Simulation summary

Formula & System & Functional & Remark & E(+1/0) − EV in terms of the 4H-SiC valence band edge [eV] \\
\hline
C DB with three Si nearest neighbours near the interface of SiO₂/4H-SiC, polar faces & 0.9 Å deep in 4H-SiC, interface 2, C-face (000-1) 4H-SiC/SiO₂ & HISS & one site in one model; one charge is only metastable; the same calculation in HSE06 failed its lab check & -0.08 \\